First-principles data

r2SCAN+rVV10 gives S substituting for N (next to 6 Zr) in Hf2Zr2CN3 (R3m) (1 in 12) (remark: doubtful: it includes the strain energy of another functional's geometry) a substitutional energy of 1.8 eV.
DFT (PBEsol) gives a neutral Si vacancy (site 1 of 2) in GeSi2N4 (P21/m) (28-atom cell) a net magnetic moment of the simulation cell (spin only) of 3.998 Bohr magnetons and a maximum site-projected spin moment of 0.355 Bohr magnetons.